| Formula | Symmetry | System | Functional | Result |
|---|---|---|---|---|
| Fe4TaHf | P6_3mc | - | DFT (PBE) | a-axis lattice constant 4.863 Å; cell length c 7.932 Å; ρ 11.91 g/cc; average nearest-neighbor distance ⟨d_NN⟩ 2.558 Å; distance from hafnium to the closest atom in its first coordination shell 2.840 Å; maximum first-shell bond length around hafnium 2.980 Å |
| HfZrO4 | P21/m | -1.2% biaxial strain in the (010) plane | DFT (PBE) | a-axis lattice constant 5.184 Å; lattice parameter b 3.643 Å; cell length c 7.129 Å; ρ 8.231 g/cc; average nearest-neighbor distance ⟨d_NN⟩ 2.074 Å; distance from hafnium to the closest atom in its first coordination shell 2.072 Å |
| WTiO5 | Pm | - | DFT (PBEsol) | a-axis lattice constant 6.121 Å; lattice parameter b 3.709 Å; cell length c 7.336 Å; ρ 6.224 g/cc; average nearest-neighbor distance ⟨d_NN⟩ 1.860 Å; interaxial angle β in the conventional cell 92.83 ° |
| Ni2Co3Si10 | C2/m | uniaxially strained by -3% along [010] | DFT (PBE) | a-axis lattice constant 12.67 Å; lattice parameter b 3.686 Å; cell length c 9.370 Å; ρ 4.971 g/cc; average nearest-neighbor distance ⟨d_NN⟩ 2.304 Å; distance from nickel to the closest atom in its first coordination shell 2.315 Å |